First-principles data

Formula & Space group & Method & Result \\
\hline
CsRuV₂O₈ & No. 12 & r2SCAN meta-GGA & mean Cs Bader volume 36.4 Å3; mean Ru Bader volume 9.6 Å3; mean V Bader volume 7.9 Å3; mean O Bader volume 16.8 Å3 \\
Pd6Au2Sb & C2/m & r2SCAN meta-GGA & imaginary part of the interband dielectric function at 3 eV 9.7; imaginary part of the interband dielectric function at 5 eV 5.8 \\
Ag₂VCl₅ & No. 44 & r²SCAN+U+rVV10 & electron effective mass 15.00 m_0 \\
GdCrS₃ & No. 62 & r2SCAN meta-GGA & electron effective mass 0.56 m_0 \\
Ca2RhIr3 & R-3m & r2SCAN meta-GGA & ρλ along the worst axis 18.7 ×10⁻¹⁶ Ω m² \\
AgCrS₂ & No. 160 & r²SCAN + spin-orbit coupling & anisotropy constant K -0.33 MJ/m³; E_MAE -0.15 meV per magnetic atom \\
CsPb₂F₇ & No. 65 & r2SCAN meta-GGA & DOS at E_F 0.24 per eV per atom \\
C₁₆H₂₁NOTi & No. 2 & r²SCAN+rVV10 shifted to the HSE06 gap & direct absorption onset at α = 1 μm⁻¹ 3.62 eV; calculated onset energy in excess of the band gap E_g 0.08 eV; direct absorption onset at α = 10 μm⁻¹ 3.88 eV; direct absorption coefficient at 589 nm 0.00 per μm; ideal solar cell efficiency for a 0.5 μm thick absorber with direct absorption only 0.8 % \\